First-principles data

According to RPBE against the same mixture relaxed again, SrCu2O2 in I41/amd (compare: mixture) has an energy above the competing-phase mixture (RPBE) of -12 meV per atom. At the RPBE against the same mixture relaxed again level, In3Se4 in R-3m, no. 166 (compare: mixture) shows an energy above the competing-phase mixture (RPBE) of 19 meV per atom. At the RPBE against the same mixture relaxed again level, ordered Hf0.8Ti0.2C in R-3m, no. 166 (compare: mixture) shows an energy above the competing-phase mixture (RPBE) of 27 meV per atom. At the RPBE against the same mixture relaxed again level, MgZn3Te4 in I-42m (compare: mixture) shows an energy above the competing-phase mixture (RPBE) of 10 meV per atom.